{"formula": "C vacancy with 3 N in place of 3 Si beside it near the interface of SiO2 on the polar faces of 4H-SiC", "case": "at a depth of 3.8 Å in 4H-SiC, measured from interface 1 between its Si face (0001) and SiO2", "xc": "HSE", "remark": "one site in one model", "total spin moment in charge state -1 [μB]": 0.00}
{"formula": "near-interface dangling-bond defect on a Si atom bonded to three other Si atoms, in Al-doped HfO2/SiO2 on (001) silicon", "case": "0.7 Å into the silicon from its lower (001) interface with SiO2 (interface 4)", "xc": "HSE", "remark": "one site in one model", "total spin moment in charge state -1 [μB]": 0.00, "shortest bond length of the Si atom, to Si, charge state -1 [angstrom]": 2.345, "intrinsic atomic orbital charge, Si atom, q = -1 [e]": -0.32}
{"formula": "Si vacancy near the interface of pseudomorphic Si0.75Ge0.25 on Si(001)", "case": "site with 4 bonded Si neighbours, 3.4 Å into Si from interface 1", "xc": "HSE", "remark": "one site in one model", "total spin moment in charge state +1 [μB]": 1, "shortest Si···Si separation across the vacancy, charge state +1 [angstrom]": 3.62, "largest atomic Hirshfeld spin population, on Si, charge state +1 [μB]": 0.46}
{"formula": "an O vacancy with 2 Al in place of 2 Hf beside it near the interface of amorphous HfO2 on amorphous In2O3", "case": "0.0 Å into the amorphous HfO2 from interface 1", "xc": "HSE", "remark": "one site in one model; the defect moves or rebonds away from this site", "total spin moment in charge state 0 [μB]": 0.00}
{"formula": "O vacancy near the amorphous Al2O3/amorphous InGaZn4O7 interface", "case": "3.0 Å deep in the a-Al2O3 layer measured from interface 2, bonded to 3 Al", "xc": "HSE", "remark": "one site in one model", "total spin moment in charge state 0 [μB]": 0.00, "shortest Al···Al separation across the vacancy, charge state 0 [angstrom]": 2.85}
{"formula": "an O vacancy with added 2 H near the interface of amorphous HfO2 on amorphous InGaZn4O7", "case": "0.6 Å into the amorphous InGaZn4O7 from interface 1", "xc": "HSE", "remark": "one site in one model; the passivant doesn't stay bonded at the defect", "total spin moment in charge state +4 [μB]": 0.00}
{"formula": "Si-O• centre near the interface of SiO2 on Si(001), model 2", "case": "3.8 Å into the a-SiO2 from interface 2", "xc": "HSE", "remark": "one site in one model; its depth differs with its charge", "total spin moment in charge state -1 [μB]": 0.00, "nearest-neighbour distance of the O atom (O–Si), q = -1 [angstrom]": 1.589, "intrinsic atomic orbital charge, O atom, q = -1 [e]": -0.98}
{"formula": "one fluorine atom on suspended defect-free monolayer 1H-WS2", "case": "saddle-point configuration for penetration", "xc": "RPBE-D3(0) on r²SCAN+rVV10 geometries", "total magnetization [μB]": 1}
{"formula": "Si on P's site in free-standing monolayer phosphorene", "xc": "HSE", "remark": "such sites, shapes and spins missed their lab check", "total magnetic moment (spin only) in charge state +1 [μB]": 0.0, "Si–P bond length to the nearest neighbor (q = +1) [angstrom]": 2.25, "Bader charge of the Si atom in charge state +1 [e]": 1.59, "total magnetic moment (spin only) in charge state 0 [μB]": 1, "Si–P bond length to the nearest neighbor (q = 0) [angstrom]": 2.25, "Bader charge of the Si atom in charge state 0 [e]": 1.49}
{"formula": "O vacancy near the amorphous HfO2/amorphous In3GaZn2O8 interface", "case": "6.4 Å from interface 1 in a-In3GaZn2O8, coordinated by 1 Ga, 2 In and 1 Zn", "xc": "HSE", "remark": "one site in one model", "total spin moment in charge state 0 [μB]": 0.00, "minimum cross-vacancy Ga-In distance, q = 0 [angstrom]": 2.56}
{"formula": "an adatom of Ti on free-standing monolayer GeS (puckered)", "xc": "HSE", "remark": "the same atoms are lower as another defect; such sites, shapes and spins missed their lab check", "total magnetic moment (spin only) in charge state -1 [μB]": 3, "Ti–S bond length to the nearest neighbor (q = -1) [angstrom]": 2.39, "height of the Ti atom above the outermost atomic plane (q = -1) [angstrom]": 1.15, "Bader charge of the Ti atom in charge state -1 [e]": 1.05}
{"formula": "regular As-As bond with added F near the interface of Al2O3 on As-terminated In0.5Ga0.5As(001)", "case": "1.2 Å below the upper Al2O3/As-terminated In0.5Ga0.5As(001) interface (interface 1), in the In0.5Ga0.5As", "xc": "HSE", "remark": "one site in one model; the passivant doesn't stay bonded at the defect", "total spin moment in charge state -1 [μB]": 0.00, "nearest-neighbour distance of the F atom (F–Al), q = -1 [angstrom]": 1.779, "intrinsic atomic orbital charge, F atom, q = -1 [e]": -0.51}
{"formula": "one O atom on free-standing monolayer h-BN with a single N vacancy", "case": "the relaxed defect's two sides differ, and one is called the upper, at the transition state for passing through", "xc": "RPBE-D3(0) on r²SCAN+rVV10 geometries", "total magnetization [μB]": 1}
{"formula": "oxygen-vacancy–hydrogen complex near the interface of an amorphous Al2O3 film on amorphous InGa3Zn2O8", "case": "2.6 Å into the a-InGa3Zn2O8 from interface 1", "xc": "HSE", "remark": "one site in one model; the passivant doesn't stay bonded at the defect", "total spin moment in charge state +3 [μB]": 0.00, "nearest-neighbour distance of the H atom (H–O), q = +3 [angstrom]": 0.968, "intrinsic atomic orbital charge, H atom, q = +3 [e]": 0.38}
{"formula": "Si vacancy near the interface of HfO2/SiO2 on Si0.75Ge0.25(001) strained to Si", "case": "7.3 Å into the Si0.75Ge0.25 from interface 1, the upper (001) face of Si0.75Ge0.25 against SiO2, at a site bonded to 2 Ge + 2 Si", "xc": "HSE", "remark": "one site in one model", "total spin moment in charge state +2 [μB]": 0.00, "shortest Ge···Ge separation across the vacancy, charge state +2 [angstrom]": 3.36}
{"formula": "Se-site C in free-standing InSe single layer", "xc": "HSE", "remark": "such sites, shapes and spins missed their lab check", "total magnetic moment (spin only) in charge state 0 [μB]": 0.0, "C–In bond length to the nearest neighbor (q = 0) [angstrom]": 2.11, "Bader charge of the C atom in charge state 0 [e]": -1.37, "total magnetic moment (spin only) in charge state -1 [μB]": 1, "C–In bond length to the nearest neighbor (q = -1) [angstrom]": 2.16, "Bader charge of the C atom in charge state -1 [e]": -1.14}
{"formula": "substitutional In on the B site next to V_N in suspended monolayer h-BN", "xc": "HSE", "remark": "such sites, shapes and spins missed their lab check", "total magnetic moment (spin only) in charge state +1 [μB]": 0.0, "In–N bond length to the nearest neighbor (q = +1) [angstrom]": 1.98, "Bader charge of the In atom in charge state +1 [e]": 1.09, "total magnetic moment (spin only) in charge state 0 [μB]": 1, "In–N bond length to the nearest neighbor (q = 0) [angstrom]": 2.07, "Bader charge of the In atom in charge state 0 [e]": 1.00}
{"formula": "interstitial H near the interface of pseudomorphic Ge on Si(001)", "case": "2.7 Å into the Si from interface 1, bonded to 1 Ge + 1 Si at charge +1, bonded to 1 Si at charge -1", "xc": "HSE", "remark": "one site in one model; its depth differs with its charge", "total spin moment in charge state +1 [μB]": 0.00, "nearest-neighbour distance of the H atom (H–Si), q = +1 [angstrom]": 1.554, "intrinsic atomic orbital charge, H atom, q = +1 [e]": -0.12}
{"formula": "an O vacancy with added H near the interface of amorphous SiO2 on amorphous InGaZnO4", "case": "2.2 Å into the amorphous InGaZnO4 from interface 1", "xc": "HSE", "remark": "one site in one model; the passivant doesn't stay bonded at the defect; its depth differs with its charge", "total spin moment in charge state +2 [μB]": 1, "nearest-neighbour distance of the H atom (H–O), q = +2 [angstrom]": 0.982, "intrinsic atomic orbital charge, H atom, q = +2 [e]": 0.38, "largest atomic Hirshfeld spin population, on Ga, charge state +2 [μB]": 0.33}
{"formula": "interstitial H near the interface of amorphous HfO2 on amorphous InGaZnO4", "case": "0.3 Å into the amorphous HfO2 from interface 1, bonded to 1 O at charge +1, bonded to 1 In + 1 Zn at charge -1", "xc": "HSE", "remark": "one site in one model; its depth differs with its charge", "total spin moment in charge state -1 [μB]": 0.00, "nearest-neighbour distance of the H atom (H–Zn), q = -1 [angstrom]": 1.743, "intrinsic atomic orbital charge, H atom, q = -1 [e]": -0.33}
{"formula": "Si vacancy near the Si3N4/Si(001) interface", "case": "1.1 Å deep in the Si from interface 2, site with 2 N and 2 Si bonds", "xc": "HSE", "remark": "one site in one model", "total spin moment in charge state -2 [μB]": 0.00, "minimum cross-vacancy N-Si distance, q = -2 [angstrom]": 1.81}
{"formula": "OH on Se's site in free-standing monolayer PdSe2 (pentagonal)", "xc": "HSE", "remark": "such sites, shapes and spins missed their lab check", "total magnetic moment (spin only) in charge state +1 [μB]": 0.0, "total magnetic moment (spin only) in charge state 0 [μB]": 1, "total magnetic moment (spin only) in charge state -1 [μB]": 0.0}
{"formula": "O vacancy near the interfaces of Hf0.5Zr0.5O2 over SiO2 on Si(001)", "case": "0.4 Å into the amorphous SiO2 from interface 3, the second interface of SiO2 with Hf0.5Zr0.5O2, at a site bonded to 1 Hf + 1 Si + 1 Zr", "xc": "HSE", "remark": "one site in one model", "total spin moment in charge state +2 [μB]": 0.00, "minimum cross-vacancy Si-Zr distance, q = +2 [angstrom]": 3.67}
{"formula": "interstitial H near the GeO2/Ge(001) interface", "case": "depth of 0.8 Å in amorphous GeO2 from interface 1, 1 O neighbor(s) in charge state +1, 1 O neighbor(s) in charge state -1", "xc": "HSE", "remark": "one site in one model; the H stays a proton, with its electrons on the stack's own atoms", "total spin moment in charge state -1 [μB]": 0.00, "nearest-neighbour distance of the H atom (H–O), q = -1 [angstrom]": 1.005, "intrinsic atomic orbital charge, H atom, q = -1 [e]": 0.32}